First-principles data

aqueous cleavage of the Si–O bond of SiF3–OGe(OH)3, a cluster model of the oxide of SiGe, by water assisted by H3PO4, associative pathway, 3 additional explicit waters, etchant concentration 1 mol/L by LC-ωPBE-D3(BJ)/SMD//B3LYP-D4 (remark: this method missed its lab check) → G_rel of the product complex (25 °C, reference: infinitely separated reactants) 29.0 kJ/mol
V2N [P-31m], Ta on V's site, rich limits set by the pure elements or spontaneous vacancies, ignoring other compounds by r²SCAN (remark: not checked against measurements) → solution energy of Ta under V-rich conditions, relative to bulk Ta 0.48 eV, solution energy of Ta under N-rich conditions, relative to bulk Ta -1.16 eV
the product complex of the gas-phase ligand exchange Ru(acac)2(CO)2 + AlH3 → RuH(acac)(CO)2 + AlH2(acac), singlet; acac: acetylacetonate by ωB97X-D3(BJ) → ruthenium–oxygen distance for the bond that the reaction cleaves 3.54 Å, Mayer bond order of the reaction's scissile Ru–O bond 0.00, aluminum–hydrogen distance for the bond that the reaction cleaves 4.09 Å, Mayer bond order of the reaction's scissile Al–H bond 0.00, r(Ru–H) for the bond made in the reaction 1.61 Å, bond order (Mayer) of the Ru–H bond formed on going from reactants to products 0.90
zircon-type HfO4Si, N–Ti complex (N(O)–Ti(Hf)), charge state +1 by r²SCAN → Bader charge on a single O atom at 2.9 Å from the defect centre -1.46 e, Bader charge on a single O atom at 3.1 Å from the defect centre -1.44 e, Bader charge on a single Si atom at 3.1 Å from the defect centre 3.18 e, Bader charge on a single O atom at 3.4 Å from the defect centre -1.48 e, Bader charge on a single O atom at 3.5 Å from the defect centre -1.48 e, Bader charge on a single Si atom at 3.8 Å from the defect centre 3.18 e
clean Ir(111) surface, band of the Zn-C stretch of CH2 bonded to C and Zn (one mode per cell) at the reacting site after the step ZnEt2 → ZnEt* + Et*, simulation cell of 1.0 nm² by rev-vdW-DF2 (remark: not checked against measurements; the product may have lower forms) → IIR per cell (E ⊥ surface) 2.0 km/mol
dimerized Si(100) (2×1) fully covered by OH/H pairs, one per dimer, with the OH groups in line along one side of the row, C atom (in C6H18N3Sn; bonded to 3 H and N; one of 6 alike) of the adsorbed product of the step O-H* + Sn(NMe2)4 → O-Sn(NMe2)3* + HNMe2, at a coverage of 0.85/nm² by r2SCAN ΔSCF on r2SCAN+rVV10 geometries (remark: not checked against measurements; the surface is metastable, as it has a lower form; the product may have lower forms) → ΔEB(C 1s) vs. gas-phase Sn[N(CH3)2]4 (C bonded to 3 H and N) -0.33 eV, initial-state contribution to the C 1s core-level shift relative to C bonded to 3 H and N in gas-phase Sn(NMe2)4 0.65 eV, core-hole screening contribution to the carbon 1s shift relative to C bonded to 3 H and N in gaseous Sn(NMe2)4 -0.98 eV
4H-CSi, C–vacancy complex (C(Si)–V(Si)), first defect on the hexagonal (h) and second on the cubic (k) Si site, net magnetic moment 2 μB when the charge is -2 and 1 μB when it is -3 by HISS + one-dimensional multiphonon theory with HSE06 coupling (remark: the spin is unsure; such values missed their lab check badly, and real capture can be far faster) → electron capture cross-section σn at room temperature via direct multiphonon emission, defect charge q = -2 before capture 1.9e-20 cm²
amorphous InGaZnO4 of low density (5.24 g/cm³), O atom (neighbours Ga at 1.86 Å (which has 3 O), In at 2.12 Å (5 O), In at 2.19 Å (5 O); 3.13 Å from the defect) at an O vacancy (charge 0; the missing O was bonded to 1 In, 1 Ga and 2 Zn; nearest metals Ga at 1.5 Å, In at 1.9 Å, Zn at 2.4 Å, Zn at 2.5 Å and Zn at 3.6 Å) by r2SCAN with a full core hole (remark: such values missed their lab check; a learned potential made the glass) → change in oxygen K-edge X-ray absorption onset energy from that of the same atom without the defect -0.56 eV, defect-induced shift of the same atom's O K-edge absorption centroid -0.08 eV
transition state of the gas-phase oxidative addition TaHCp2 + NH3 → TaH2(NH2)Cp2, via the spin-singlet route by ωB97X-D3(BJ) → N···H separation in the bond undergoing cleavage 1.37 Å, Mayer bond order of the breaking N–H bond 0.24, incipient Ta–N bond distance 2.28 Å, Ta–N Mayer bond order (forming bond) 0.68, incipient Ta–H bond distance 1.79 Å, Ta–H Mayer bond order (forming bond) 0.59
near-interface Si dangling bond (Si_3 back-bonds) with added OH, HfSiO4 on Si(001), 0.6 Å into the silicon from its lower (001) interface with HfSiO4 (interface 2) by r²SCAN (remark: one site in one model; the site was built around H, so may be tight; a lower structure may be missing; its depth differs with its charge; not checked against measurements) → passivation reaction energy (negative = exothermic) with O2 and H2 molecules as reservoirs, EF at mid-gap of Si -4.35 eV, reaction energy for passivation by H2O with release of 1/2 H2 (EF at Si mid-gap, negative = exothermic) -1.87 eV
beta-Ga2O3 [C2/m], C in an interstitial position (C(i)), defects of charge +4 at 1×10²⁰ cm⁻³, no scattering by free electrons or holes, mean over crystal directions by HSE06 (partly with r2SCAN force constants) + T-matrix and Boltzmann transport (remark: the same calculation in r2SCAN missed its lab check on dopants that give free carriers; the defect's scattering is probably a little low; rough, as a distortion around the defect is nearly unstable) → phonon thermal conductivity at room temperature with mean free paths limited to 20 nm by boundary scattering 3.98 W/(m K), phonon thermal conductivity at room temperature with mean free paths limited to 100 nm by boundary scattering 5.38 W/(m K), phonon thermal conductivity at room temperature with mean free paths limited to 1000 nm by boundary scattering 7.05 W/(m K)
planar-constrained layered hexagonal phase of AlN with 8.33% of the cations replaced by Ti and 8.33% of the anions by C, cell and ions relaxed to zero stress, single Al44Ti4C4N44 SQS cell by HSE06 on r2SCAN+rVV10 geometries (remark: this method missed its lab check) → theoretical energy gap (counting any defect levels) 2.74 eV
InP, N–S complex (N(P)–S(P)), charge +1, atom: N with 4 In at 2.22 to 2.27 Å, part of the defect by PBEsol ΔSCF on r2SCAN geometries (remark: such values missed their lab check; one k-point can split like atoms by about 0.3 eV) → N 1s binding energy minus that of nitrogen substituting for phosphorus in charge state 0 0.27 eV
fluorinated (111) facet of bixbyite Y2O3 carrying 3.1 F per square nanometre, reaction YH2* + F* + H2(g) → YH3* + HF(g) at a top Y atom (originally bonded to 3 O and 3 F), cell area 1.94 nm² by HSE06-D3(BJ)//r2SCAN+rVV10 (remark: not checked against measurements) → reaction energy of the ligand's uptake 2.24 eV
hydroxylated (-111) surface of monoclinic HfO2 with 2.3 terminal OH/nm² and 2.3 bridging OH/nm², band of the skeletal bend at Mo bonded to five F and two O (mixed with the skeletal bend at Hf bonded to F and six O; the lower in wavenumber of 2 such; one mode per cell) at the reacting site after the step O-H* + MoF6 → O-MoF5* + HF, simulation cell of 1.3 nm² by GGA-PBEsol (remark: such values missed their lab check in r2SCAN+rVV10; other bonds also changed, which the equation doesn't show; the product may have lower forms; less sure, as it couples to atoms that were held) → harmonic frequency ω 310 cm⁻¹
hydroxyl-covered wurtzite-type ZnO(0001) bearing 5.6 bridge-bonded OH groups per square nanometer, O atom (bonded to 2 H, and to Zn of the surface; donating 2 H bonds to O) of intact adsorbed H2O, at a coverage of 0.92/nm² by r2SCAN+rVV10 (remark: the slab has an unscreened polarization field; a bond of the surface opens) → shortest O–H bond length 1.00 Å, longest O–H bond length 1.02 Å, O–Zn bond length to the surface 2.02 Å, closest H···O contact among donated hydrogen bonds 1.60 Å, height relative to the topmost heavy atom of the surface before adsorption 0.7 Å
Ge [Fd-3m], ordered substitutional alloy with Ga occupying 1/16 of the Ge sites, Ge15Ga (R3m), uncharged cell, stretched in the [111] direction with all other strains free to relax by r²SCAN (remark: on a k-mesh that may miss the band edges) → theoretical energy gap Eg at 0% elongation (top of the filled states to bottom of the empty states, vanishing if the solute adds free electrons or holes) 0.00 eV, theoretical energy gap Eg at 1% elongation (top of the filled states to bottom of the empty states, vanishing if the solute adds free electrons or holes) 0.00 eV, theoretical energy gap Eg at 2.5% elongation (top of the filled states to bottom of the empty states, vanishing if the solute adds free electrons or holes) 0.00 eV, theoretical energy gap Eg at 5% elongation (top of the filled states to bottom of the empty states, vanishing if the solute adds free electrons or holes) 0.00 eV, theoretical energy gap Eg at 7.5% elongation (top of the filled states to bottom of the empty states, vanishing if the solute adds free electrons or holes) 0.00 eV, theoretical energy gap Eg at 10% elongation (top of the filled states to bottom of the empty states, vanishing if the solute adds free electrons or holes) 0.00 eV
NiCl2(10-14) with one added NiCl2 unit, added Ni atom (originally bonded to 4 Cl) carrying 2 OCH3 (the surface has 2 Cl fewer), cell area 1.44 nm² by r2SCAN+rVV10 → atomic charge of Ni from Bader analysis 1.10 e, Q_Bader(ligands, total) -1.09 e, outward displacement Δz of the nickel atom 0.73 Å, shortest nickel–surface bond length 2.12 Å, CN of Ni to the surface (remaining bonds, excluding ligands) 1
a-Ga-Zn-O (cation ratio Ga:Zn = 1:5), Zn atom (bonded to 4 O; 3.47 Å from the defect) at an O vacancy holding one H (charge -1; as H on metal; the missing O was bonded to 1 Ga and 3 Zn; nearest metals Ga at 1.6 Å, Zn at 1.8 Å, Zn at 2.1 Å, Zn at 2.7 Å and Ga at 3.2 Å) by r²SCAN (remark: such values missed their lab check; a learned potential made the glass; metals trap two of the electrons, and in HSE06 such forms are almost never as stable as charge +1) → ⁶⁷Zn quadrupole coupling constant (C_Q) -15.9 MHz, η (EFG) 0.59
a-In–Ga–Zn–O with cation ratio In:Ga:Zn = 3:2:1, O atom (bonded to 1 In, 1 Ga and 1 Zn; 3.52 Å from the defect) at an O vacancy holding one H (charge +1; as H on metal; the missing O was bonded to 3 In; nearest metals In at 2.0 Å, In at 2.5 Å, In at 3.2 Å, In at 3.3 Å and Ga at 3.5 Å) by LAK on r2SCAN geometries (remark: such values missed their lab check; a learned potential made the glass) → ¹⁷O C_Q 4.57 MHz
product complex of the vapor-phase ligand redistribution PtF6 + SiCl4 → PtClF5 + SiCl3F, triplet spin state by r2SCAN-D4//ωB97X-D3(BJ) (remark: not checked against measurements; strong spin-orbit coupling is left out) → enthalpy change from the free reactants at 298 K -127.4 kJ/mol
AlNi [Pm-3m], freestanding NW (wire axis ∥ [111], D = 1.92 nm), wire stoichiometry Al61Ni61, 122 atoms in the 1D unit cell, temperature 300 K, axial current flow by RPBE on rescaled r2SCAN geometries (remark: not checked against measurements) → ballistic conductance Gb 29.9 G₀, area-specific ballistic conductance G_bal/A 0.775 ×10¹⁵ S/m², ballistic conductance per unit area normalised by its bulk value 0.741, conductivity relative to bulk at the same constant relaxation time 0.486
La2Si2O7 in the amorphous state, reaction La-O + NH3 → La-NH2 + H-O of one molecule with one La-O bond, for cleavage of one typical La–O bond of length 2.68 Å, La center bound to 7 O, departing O bound to 1 Si and 3 La, angles at O of 88°, 102° and 105° to the bond by r2SCAN+rVV10 (remark: barely checked against measurements; a learned potential made the glass; other bonds change too; probably about 0.2 eV too low, to judge by coupled cluster on molecules; the search is unsure in glasses with a metal; a higher saddle may lie on the way) → transition-state energy above the molecule's lowest state beside the bond 0.82 eV
low-cristobalite SiO2 (101) facet terminated by single silanols at 4.9/nm², surface O atom (bonded to Si, and to Ru of the adsorbate; accepting an H bond from O; 0.5 Å below the adsorbate-free surface's top heavy atom) beside the adsorbed product of the step O-Ru(C5H5)* + O3 → O-Ru(C5H5O3)* (earlier: RuCp2 binds at O-H and loses Cp as CpH), at a coverage of 0.61/nm² by r2SCAN+rVV10 (remark: the product may have lower forms) → bond length d(O-Si) 1.60 Å, d(O–Ru_ads) 2.03 Å, d(H···A) of the H-bond accepted from O 2.09 Å
a-Ga-Zn-O (cation ratio Ga:Zn = 2:1), Ga atom (bonded to 4 O; 3.77 Å from the defect) at an O vacancy (charge +2; the missing O was bonded to 2 Ga and 1 Zn; nearest metals Zn at 1.9 Å, Ga at 2.5 Å, Ga at 2.8 Å, Ga at 2.8 Å and Ga at 3.2 Å) by r²SCAN (remark: such values missed their lab check; a learned potential made the glass) → C_Q (e²qQ/h) of ⁷¹Ga 11.2 MHz, η (EFG) 0.70
Mo3Si [Pm-3n], Fe migration by the vacancy mechanism, on Mo's site, paired with a vacancy of Mo by PBEsol on r2SCAN geometries → magnetic moment of Fe in the lowest-energy state 0.77 Bohr magnetons
a-Ga-Zn-O (cation ratio Ga:Zn = 1:1), O atom (bonded to 1 Ga and 2 Zn; 2.61 Å from the defect) at interstitial H (charge +1; as a hydroxyl; nearest metals Ga at 2.4 Å, Ga at 2.5 Å, Ga at 2.6 Å, Zn at 2.9 Å and Zn at 3.1 Å) by r²SCAN (remark: not checked against measurements; a learned potential made the glass; includes a lasting rearrangement of the glass; without the cell's charged background, about 0.2 eV higher per unit of positive charge; with the core hole its sign may differ) → initial-state ΔBE(O 1s) vs. the O mean in the defect-free film -0.46 eV, O 1s binding energy shift without final-state effects, relative to the same atom in the absence of the defect -0.07 eV
amorphous Ga-Zn oxide (Ga:Zn = 5:1), O atom (bonded to 2 Ga at 1.77 Å), defect-free, quenched sample 3 by r2SCAN with semicore states (remark: such values missed their lab check; a learned potential made the glass) → ¹⁷O C_Q 5.40 MHz
bare Cu(111), surface Cu atom (bonded to 9 Cu, and to C of the adsorbate; level with the adsorbate-free surface's top heavy atom; one of 3 alike) beside the adsorbed product of the step Ni(CO)4 → Ni(CO)3* + CO*, coverage 1.14 per nm² by PBEsol ΔSCF on r2SCAN+rVV10 geometries (remark: its lab check passed, but had no case like this; the product may have lower forms) → Cu 2p3/2 BE (vs. EF, one-point calibration to experiment) 933.02 eV, EB(Cu 2p3/2) − EB(substrate Cu 2p3/2) 0.21 eV
initially bare MgO(100) after substitution of 2.8 O/nm² by S, cell area 1.41 nm² by r2SCAN+rVV10 → mean net atomic charge (Bader) of added S with 4 Mg neighbours -1.66 e, d_S-Mg (avg.), added S bound to 4 Mg 2.426 Å
A-type La2O3, Zr–O complex (Zr(La)–O(i)), most favourable atomic arrangement for each defect charge by r²SCAN (remark: not checked against measurements) → relaxation volume in charge state -1 with the Fermi level at the valence band maximum 7.5 Å³, relaxation volume (charge state -1, electron reservoir at the CBM) 7.2 Å³, strain derivative of the defect formation energy, dE_f/dε, for biaxial tension in the (001) plane, q = -1, EF at the VBM 55 meV/%, linear coefficient of E_f(ε) for uniaxial stress in the [100] direction, ε > 0 in tension, charge state -1, εF at the VBM 11 meV/%
amorphous In-Ga-Zn oxide (In:Ga:Zn = 5:1:3), O atom (bonded to 1 Ga and 3 Zn; 2.76 Å from the defect) at an O vacancy (charge 0; the missing O was bonded to 1 In, 1 Ga and 1 Zn; nearest metals Ga at 1.4 Å, Zn at 1.6 Å, In at 2.1 Å, Zn at 3.3 Å and Zn at 3.4 Å) by HSE06 on r2SCAN geometries (remark: such values missed their lab check; a learned potential made the glass) → ¹⁷O C_Q -3.51 MHz